Computed values

Calculations on the SSeSi (031) surface (Ima2) with r²SCAN+rVV10 yield a surface energy σ of 0.12 J/m².
Calculations on the (10-2) surface of La5Ni2Cu5 (C2/m) (no spin) with DFT-r2SCAN yield a surface energy σ of 0.89 J/m².
With DFT-r2SCAN, we obtain for the Ag$_2$BaS$_4$Si (100) surface (I222) (remark: perhaps lowered by a distortion) a surface energy σ of 0.40 J/m².
Calculations on the (21-30) surface of MgCu2 (P63/mmc) with DFT-r2SCAN yield a surface energy σ of 1.42 J/m².
Calculations on the (11-20) surface of BiAs (R3m) with r²SCAN+D4 yield a surface energy σ of 0.70 J/m².
With DFT-r2SCAN, we obtain for the (101) surface of SiTe (Pnma) a surface energy σ of 0.04 J/m².
Calculations on the Hf$_3$OZr (211) surface (P$\bar{1}$) with DFT-r2SCAN yield a surface energy σ of 2.16 J/m².
With DFT-r2SCAN, we obtain for the Al$_2$Cu$_2$NbTa (011) surface (Amm2) a surface energy σ of 2.37 J/m².
Calculations on the Na$_4$O$_4$Si (110) surface (P$\bar{1}$) with DFT-r2SCAN yield a surface energy σ of 0.64 J/m².
Calculations on the MoN$_3$Y (22$\bar{1}$) surface (C2/c) with DFT-r2SCAN yield a surface energy σ of 1.31 J/m².
Calculations on the (010) surface of β-SnSe (Cmcm) with r²SCAN+rVV10 yield a surface energy σ of 0.26 J/m².
Calculations on the (010) surface of Sc5As4S (Immm) with DFT-r2SCAN yield a surface energy σ of 0.70 J/m².
Calculations on the InS$_3$Sc (10$\bar{1}$7) surface (R3c) with r²SCAN+rVV10 (remark: may be polar) yield a surface energy σ of 0.78 J/m².
Calculations on the FeSc$_3$ (010) surface (Cmcm) with DFT-r2SCAN yield a surface energy σ of 1.03 J/m².
With DFT-r2SCAN, we obtain for the NTaTi$_3$ (100) surface (Pm) a surface energy σ of 2.48 J/m².
Calculations on the Ge$_4$NiRh (201) surface (P4/mmm) (spin-paired calculation) with DFT-r2SCAN yield a surface energy σ of 0.93 J/m².
With r²SCAN+rVV10, we obtain for the Sb$_3$Se$_6$Si (10$\bar{1}$4) surface (R3) a surface energy σ of 0.25 J/m².
Calculations on the (102) surface of defect chalcopyrite HgIn2Te4 (I-4) with DFT-r2SCAN yield a surface energy σ of 0.34 J/m².
Calculations on the AlNOZn (110) surface (Pmc2$_1$) with r²SCAN+rVV10 yield a surface energy σ of 2.00 J/m².
With DFT-r2SCAN, we obtain for the (11-20) surface of corundum-type In2O3 (R-3c) a surface energy σ of 1.52 J/m².
With DFT-r2SCAN, we obtain for the Cu$_4$Lu$_3$Si$_4$ (011) surface (Immm) a surface energy σ of 1.69 J/m².
With DFT-r2SCAN, we obtain for the wurtzite TeZn (10$\bar{1}$0) surface (P6$_3$mc) a surface energy σ of 0.28 J/m². As measured, TeZn (F-43m) has a surface energy of 0.56 J/m² ((110) face, fracture energy, fracture experiments).
Calculations on the (10-10) surface of Co2Ga3 (P-3m1) (no spin) with DFT (LDA) yield a surface energy σ of 1.81 J/m².
With DFT-r2SCAN, we obtain for the Co$_4$Fe$_7$Ga (1$\bar{2}$0) surface (P$\bar{1}$) a surface energy σ of 2.39 J/m².